Simulation summary

With Stillinger-Weber (force field), we obtain for Hg₂SSeTe₄Zn₄ (space group C2) a bulk elastic modulus of 58 GPa.
With MACE-MPA-0 (machine-learned potential), we obtain for GeHf₅N₈ (space group F4̄3m) a bulk elastic modulus of 205 GPa.
With PET-OMat-S (machine-learned potential), we obtain for AuCuNiSn (space group Pmm2) a bulk elastic modulus of 117 GPa.
Calculations on CdO₆Sn₂Zn (space group R3) with MACE-MPA-0 (machine-learned potential) yield a bulk elastic modulus of 129 GPa.
As measured, HfN (Fm-3m) has a bulk modulus of 306 GPa (rock salt). With GGA-PBE, we obtain for rock-salt HfN (space group Fm-3m) a bulk elastic modulus of 273 GPa.
As measured, HfO2 (PbCl2 type, Pnma) has a bulk modulus of 340 GPa. With r²SCAN, we obtain for HfO₂ (hafnium oxide) (space group P4₂/nmc) a bulk elastic modulus of 201 GPa.
With rVV10, we obtain for tsumoite (bismuth monotelluride) (in the SbTe lattice) a bulk elastic modulus of 51 GPa.
With GGA-PBEsol, we obtain for BaO₆SrZr₂ (space group Pmm2) a bulk elastic modulus of 155 GPa.